First-principles data

compound & space group & case & functional & result \\
\hline
GaAl2MgBa & F222 & - & r2SCAN+D3(BJ)-ATM & calculated E_g 0.00 eV \\
In2GaAlN4 & P3m1 & - & r2SCAN & volume per atom 13.2 Å^3/atom \\
Hf2SnS2Se4 & P3m1 & -2% uniaxial strain along [11-20] & rev-vdW-DF2 & calculated minimum vertical band gap 1.200 eV \\
Hf4AgCu & P4/mmm & - & r2SCAN & electronic density of states near the Fermi level (within about 0.2 eV) 0.461 states/eV per atom; ħω_p (directional average) 3.173 eV; unscreened plasma energy in the basal plane 3.462 eV; Drude plasma energy ħω_p along the c axis 2.496 eV; bulk resistivity × MFP, directional mean 20.30 10⁻¹⁶ Ω m²; resistivity–mean free path product in the basal plane 16.70 10⁻¹⁶ Ω m² \\